DFT results

compound & symmetry & theory & electronic density of states near the Fermi level (within about 0.4 eV) [states/eV per atom] & arithmetic mean of the Voigt and Reuss shear moduli [GPa] & E_VRH [GPa] & Poisson's ratio (Voigt–Reuss–Hill average) \\
\hline
Ti2SiGe & C2/m & PBEsol & 0.579 & 58.97 & 154.2 & 0.308 \\